DFT results

clean Co(0001) surface, surface Co atom (bonded to 9 Co, and to Cl of the adsorbate; 0.1 Å above the adsorbate-free surface's top heavy atom; one of 8 alike) beside the adsorbed product of the step TaCl5 → TaCl4* + Cl*, coverage 1.19 per nm² by r2SCAN+rVV10 (remark: the product may have lower forms) -> length of the shortest cobalt–cobalt bond 2.41 Å, upper end of the Co–Co bond-length range 2.48 Å, d(Co–Cl_ads) 2.57 Å